Computed values

At the DFT-r2SCAN level, MnOs3 in P63/mmc shows a modulus of elasticity in shear of 184 GPa and a Young's modulus of 452 GPa. According to r2SCAN+DMFT at 600 K with a fixed double counting, paramagnetic, with an assumed rate for phonons, AgNi2PdO4 in C2/m (double counting: fixed, bands: r2scan, kelvin: 600) has a paramagnetic-state electrical resistivity at 600 K from dynamical mean-field theory of 126 μΩ cm. At the r2SCAN, Reuss's bound at 300 K level, CrTiO2N in Cc shows a r2SCAN-calculated K_Reuss at 300 K of 219.5 GPa. At the DFT-r2SCAN level, LaNiSb(110) surface in F-43m (spin-unpolarized) shows an E_surf of 0.98 J m⁻². At the r2SCAN+rVV10 level, AsSbSe3(01-18) surface in R3m shows an E_surf of 0.28 J m⁻². At the DFT-r2SCAN level, BeO4W in I41/amd shows a B_0 of 284 GPa. At the DFT-r2SCAN level, H4HfMg in R-3m shows a formation energy from the elements of -0.41 eV/atom. At the DFT-r2SCAN level, the (12-32) surface of TiTa13C7 in P3 shows an E_surf of 3.11 J m⁻². At the DFT-r2SCAN level, Ge4In3Ir3(321) surface in Im-3m shows a work function Φ of 4.32 eV. At the DFT-r2SCAN level, AlGdO3 perovskite in Pnma shows a volumetric mass density of 7.44 g/cm3, a decomposition energy (negative if stable) of -19 meV atom⁻¹ and an E_coh per atom of 6.81 eV/atom. Experimentally, AlGdO3 (Pnma) has a density of 7.44 g/cm³ (perovskite). At the HSE06, with r2SCAN's spin-orbit correction level, As2Ga2Si2Sr in R-3m (wavelength: 850, thickness: 1000, diameter: 20, bias: 1, gap: HSE06, bands: hse06) shows a calculated energy gap of the photodiode's absorbing layer of 0.67 eV. According to DFT-r2SCAN, Mg7N6Si(112) surface in Ibam (remark: may be polar) has an E_surf of 1.79 J m⁻². According to Boltzmann equation in r2SCAN, wurtzite-derived N4WZn3 has a relative coherence contribution to the lattice thermal conductivity at 300 K (r2SCAN) of 0.00 %, a r2SCAN Boltzmann-transport lattice thermal conductivity anisotropy (highest/lowest direction) at 300 K of 1.24, a r2SCAN BTE phonon thermal conductivity κ_ph in the direction of poorest heat conduction at 300 K of 33.02 W/m-K, a mean phonon Γ/ω (r2SCAN, 300 K) of 0.6 % and a directionally averaged lattice thermal conductivity κ_L at 300 K from the r2SCAN phonon BTE of 37.00 W/m-K. At the MPB, on r2SCAN with the gap of HSE06 level, alpha-alane (AlH3) shows a minimum pitch between two waveguides at 450 nm of 778 nm. At the DFT-r2SCAN level, stannite Ag2GeS4Zn shows a mean atomic volume of 21.4 Å^3/atom. According to r2SCAN+rVV10, Br5Ge2Li in C2/m has a volumetric mass density of 4.13 g/cm3, a decomposition energy (negative if stable) of 13 meV atom⁻¹ and an E_coh per atom of 2.97 eV/atom. According to r2SCAN+U, KCu3O4 in P4/mmm (temperature: 300) (remark: without scattering by spins) has a largest eigenvalue of κ_lat (r2SCAN+U, phonon BTE, T = 300 K) of 6.01 W/m-K, an orientation-averaged κ_ph at 300 K with all elements monoisotopic (Boltzmann transport, r2SCAN with a Hubbard U correction) of 4.36 W/m-K, a lattice thermal conductivity along the a axis at 300 K from the Boltzmann transport equation with r2SCAN+U of 6.01 W/m-K, a b-axis lattice thermal conductivity κ_l at T = 300 K from Boltzmann transport theory at the r²SCAN+U level of 6.01 W/m-K and a lattice thermal conductivity along the c axis at 300 K (BTE, r2SCAN+U) of 0.99 W/m-K. At the anisotropic Eliashberg theory in r2SCAN level, CaC6 in P6/mmm (spin-orbit: if heavy) shows a T_c (anisotropic Eliashberg, r2SCAN, any SOC correction included) of 19.9 K. At the DFT-PBEsol level, HoMgSc(013) surface in Pnma shows a work function Φ of 3.54 eV. At the AMSET (on r2SCAN's bands) level, O6Sn2Th in C2/m (wavelength: 248, thickness: 2000, diameter: 80, bias: 5, gap: HSE06, bands: semilocal) shows a μ_e in the photodiode of 65.0 cm² V⁻¹ s⁻¹ and a photodiode hole mobility μ_h of 2.8 cm² V⁻¹ s⁻¹. According to DFT-HSE06, HgCd3GeTe6 in P21 has a net magnetization of 0.00 μB per atom. At the DFT-r2SCAN level, MgN3Zr2 in Cmmm shows a B_0 of 234 GPa. According to DFT-r2SCAN, AsS4Zr6 in C2/m (wavelength: 633, thickness: 10) has a CIE 1976 colour parameter b* of 8, a chroma √(a*² + b*²) of 8, a solar absorptance α_s (flat surface) of 47 %, a visible light transmittance of a film 10 nm thick of 32 %, a bandwidth of hyperbolic dispersion of 0.00 eV and a polarization contrast in reflectance at 633 nm of 4 points. According to r2SCAN+rVV10, ordered Rb0.75Li0.25Br in P4/nmm has a mean atomic volume of 35.4 Å^3/atom. At the DFT-HSE06 level, As2Ba3O8 in R-3m shows a total (electronic + ionic) dielectric constant of 22.5. According to DFT-r2SCAN, ZrNb3O in P4/nmm has a B_0 of 188 GPa. According to DFT-r2SCAN, CuKTe4 in P212121 has a modulus of elasticity in shear of 8 GPa and a Young's modulus of 21 GPa. According to DFT-r2SCAN, B2C2Sc in P4/mbm has a volumetric mass density of 3.32 g/cm3, a decomposition energy (negative if stable) of 84 meV atom⁻¹, an E_coh per atom of 6.79 eV/atom and a D(E_F) of 0.18 per eV per atom. When B2C2Sc (Pbam) is measured, the density is 3.35 g/cm³ (from unit cell). At the r2SCAN+rVV10 level, Br2CsF3MoO(011) surface in C2/m (remark: perhaps lowered by a distortion) shows an E_surf of 0.13 J m⁻². At the evGW0 level, O4Rb4Sn in P-1 shows a calculated electronic band gap of 5.04 eV. At the r2SCAN+U level, LiNiO2 in I41/amd shows a net magnetization of 0.25 μB per atom. According to DFT-r2SCAN, GeO6PbTi2 in R3 has a B_0 of 44 GPa.